AuAg2Sn (100) surface (I-4m2), 6.5 Å film by hybrid DFT (HSE06) (remark: doubtful: it includes the strain energy of another functional's geometry) => surface energy σ 0.7 J/m^2
Y3GeTe2 (P-3m1) by DFT (r2SCAN) => a 4.281 Å, cell length c 10.70 Å
Sr3ScFe2O9 (P-3m1), barium substitutional on strontium (site 2 of 2), 1 in 9 by DFT (r2SCAN) (remark: doubtful) => spin polarisation in the vicinity of the Fermi level 67.16 %
B20 PtAl (P213), Si substituting for Pt, 6.25% Si by DFT (r2SCAN) => density of electronic states g(E) within roughly 0.4 eV on either side of the Fermi level 0.209 states/eV per atom